Computed values

Crystal	Symmetry	Case	Theory	Remark	Mean electron mass [m_e]
Sn2ZrS6	C2/m	sheet, 1-layer-thick film	PBE+D3(BJ)	-	0.65
La6YLuO12	R-3	-	revTPSS	-	0.53
ordered SrHf0.5Zr0.5O3	I4/m	-	GGA-PBEsol	-	0.67
SnGe2S3Se3	P31m	-	r2SCAN+D3(BJ)-ATM	-	0.36
ordered Zn0.5Cd0.5Te0.25Se0.5S0.25	P2	-	PBE+D3	-	0.08
Mg3Se2S	Cmc21	-	GLLB-SC	-	0.26
Janus SnSSe	P3m1	sheet, 5 layers	DFT-LDA	doubtful: the gap is so narrow that the bands may be inverted	0.34
2H-SnS2	P-3m1	sheet, 3 layers	PBE+D3(BJ)	-	0.39